Simulation summary

[HSE06] tetragonal SnO, Cu interstitial defect (Cu_i): shortest Cu–Sn bond length, q = +1 = 2.46 Å